an isolated pair of neutral Ca and Se atoms (lowest electronic state found, head-on collision, by centre-of-mass energy) was studied in scalar-relativistic LDA (remark: not checked against measurements), where its apsis of the collision at 1000 eV equals 0.534 Å and its apsis of the collision at 3000 eV equals 0.3659 Å.